Simulation summary

[r2SCAN + SOC] C12H24CaCl2N6O7 (C2, monoclinic), conduction electrons (remark: The electrons are so heavy that they may hop rather than move in bands, which the calculation assumes): thermoelectric power (TEP) at 600 K with doping of 1e+18 per cubic centimetre = -776 μV K⁻¹, thermoelectric power (TEP) at 600 K with doping of 1e+19 per cubic centimetre = -578 μV K⁻¹, thermoelectric power (TEP) at 600 K with doping of 1e+20 per cubic centimetre = -379 μV K⁻¹, thermoelectric power (TEP) at 600 K with doping of 1e+21 per cubic centimetre = -174 μV K⁻¹